Simulation summary

Task: estimate the r²SCAN+D3(BJ) result for a sheet of Ag2BrI (two layers, turned 180°, I over Br) (remark: doubtful).
Answer: electron affinity 4.69 eV

Q: What does MACE-MPA-0 (machine-learned potential) give for AuNi$_{2}$Pd$_{2}$ (space group Pmmn, orthorhombic) (2/2 SL)?
A: The heat of formation is 0.05 eV per atom.

Q: What does HSE06 hybrid DFT give for GdKS$_{2}$ (space group R-3m, rhombohedral)?
A: The highest spin magnetic moment among all atomic sites is 6.864 μ_B.

Task: estimate the HISS result for a sheet of HSe$_{2}$V.
Answer: theoretical band gap 2.48 eV

Q: What does HSE06 hybrid DFT give for Ge$_{2}$LaPt (space group Cmcm, orthorhombic)?
A: The average DOS within approximately ±0.4 eV of the Fermi level is 0.291 states/eV per atom.

Q: What does DFT (PBEsol) give for CoMoNi$_{3}$ (space group Cm, monoclinic)?
A: The heat of formation is -0.05 eV per atom.

Task: estimate the vdW-DF-C09 result for TaTi (space group P-6m2, hexagonal) (3/3 SL).
Answer: atomic volume 17.5 Å³/atom

Q: What does rSCAN give for RhBiS (space group P213)?
A: The theoretical band gap is 0.63 eV.

Task: estimate the r2SCAN meta-GGA result for Y4C2SeS (space group R3m) (2 + 2 superlattice).
Answer: heat of formation -1.45 eV per atom

Task: estimate the DFT (PBEsol) result for FeRuSi$_{4}$ (space group P4/mmm, tetragonal) (1/1 SL).
Answer: average DOS within approximately ±0.4 eV of the Fermi level 0.352 states/eV per atom

Q: What does MN15 give for MgCdZnHgSe4 (space group Pmm2) (1 + 1 superlattice)?
A: The theoretical band gap is 2.70 eV.

Q: What does BLYP give for Nb$_{2}$Pd$_{3}$Pt$_{3}$ (space group Pmmm, orthorhombic) (1/1 SL) (remark: doubtful: it includes the strain energy of another functional's geometry)?
A: The heat of formation is -0.49 eV per atom.

Task: estimate the r2SCAN meta-GGA result for As$_{2}$NiPtYb (space group P4/mmm, tetragonal) (2/2 SL) (remark: doubtful: the average over energy may be far from the value at the Fermi level itself, and can even change the other way).
Answer: average DOS within approximately ±0.4 eV of the Fermi level 2.029 states/eV per atom

Task: estimate the SOGGA result for ordered Cr$_{2}$FeAl$_{0.5}$Ga$_{0.5}$ (space group Pmmm, orthorhombic) (1/1 SL) (remark: doubtful: it includes the strain energy of another functional's geometry).
Answer: heat of formation -0.11 eV per atom

Q: What does OFR2 give for ordered Zr$_{0.5}$Ti$_{0.5}$MoMgC (space group P3m1, trigonal) (2/2 SL)?
A: The average DOS within approximately ±0.4 eV of the Fermi level is 0.692 states/eV per atom.

Q: What does MACE-MPA-0 (machine-learned potential) give for BNb$_{2}$Si (space group P6$_{3}$/mmc, hexagonal)?
A: The heat of formation is -0.57 eV per atom.